First-principles data

Calculations on the etch step (*O)SiF3 + PF3(g) → *OPF2 + SiF4(g) (PF3 breaking the last Si-O back bond; once the site has reacted with 2 HF) on a-SiO$_2$ (4.1 OH/nm²) (Si center with bond distances of 1.56, 1.57 and 1.57 Å to F and 1.60 Å to O before reaction, 1.60 Å bond cleaved, 1.45 nm² simulation cell) with HSE06-D3(BJ)//r2SCAN+rVV10 with a ωB97M-V cluster correction (remark: r2SCAN+rVV10 missed its lab check on barriers; a higher saddle may lie on the way; one patch of a glass that a learned potential made; one site of one small amorphous model; the surface is metastable, as it has a lower form) yield a reaction barrier measured from the adsorbed initial state of 1.80 eV, an E$_{TS}$ (relative to separated reactants) of 1.46 eV, a ΔE‡_rev (adsorbed products → TS) of 1.34 eV and an overall E$_a$ (max. rise from any state to a later one, incl. desorption) of 1.80 eV. Calculations on the reaction Si2H6(g) → Si2H5* + H* (dissociative adsorption) at neighbouring atoms of two dimers in one row (bare Si and bare Si) on adsorbate-free Si(001)-(2×1) (2.36 nm² surface cell) with rev-vdW-DF2//r2SCAN+rVV10 (remark: r2SCAN+rVV10 missed its lab check on barriers) yield an activation energy with respect to the adsorbed reactant of 0.19 eV, a TS energy vs. separated reactants of -0.42 eV, a reverse activation barrier E$_a$(rev) of 1.58 eV and a maximum uphill energy along the reaction pathway, from any state to any later one of 0.19 eV.